Q: What does rev-vdW-DF2 give for Cs2SnSb2 (Ibam, No. 72)?
A: The electron effective mass is 0.93 mₑ.

Q: What does SevenNet-0 (machine-learned potential) give for Li2Ga2Se3S (C2, No. 5)?
A: The incompressibility is 33 GPa.

Task: estimate the optPBE-vdW result for Fr5CuO2Po (P4/mmm, No. 123) (remark: doubtful: the gap is so narrow that the bands may be crossed or inverted).
Answer: calculated lowest direct bandgap 0.053 eV

Task: estimate the DFT-HSE06 result for NbCoSi (F-43m, No. 216).
Answer: electron effective mass 0.23 mₑ

Q: What does DD-r²SCANH give for Li2InBS4 (I-4, No. 82)?
A: The calculated energy band gap is 4.83 eV.

Task: estimate the DFT-PBEsol result for A15 V3Au (under biaxial strain of +1.2% in the (001) plane).
Answer: calculated energy band gap 0.00 eV
When unstrained V3Au (A15, Pm-3n) is measured, the band gap is 0 eV (a metal, no gap).

Task: estimate the DFT-PBEsol result for K2PtS2 (Immm, No. 71).
Answer: ΔEf -0.98 eV atom⁻¹

Task: estimate the DFT-r2SCAN result for MgY2HfO6 (R-3, No. 148) (lattice fixed to that of MgLa2HfO6) (remark: without LO-TO splitting).
Answer: ω_max(Γ) 658 1/cm

Q: What does r²SCAN+D3(BJ) give for In4N3As (P3m1, No. 156)?
A: The mean atomic volume is 18.0 Å³ per atom.

Task: estimate the DFT-PBEsol result for Ta5V3W2Ru2 (I4mm, No. 107).
Answer: isotropic aggregate VP 5.054 km/s, transverse sound velocity vt of the polycrystalline aggregate 2.557 km/s and θD from the mean sound velocity 343.1 K

Task: estimate the DFT-r2SCAN result for BiAuOSe (Cmme, No. 67) (lattice fixed to that of YAuOSe) (remark: without LO-TO splitting).
Answer: ω_max(Γ) 418 1/cm

Q: What does PET-OMat-S (machine-learned potential) give for TaWGe2 (Pm, No. 6)?
A: The lowest zone-centre optic mode frequency (negative when imaginary) is 50.57 1/cm.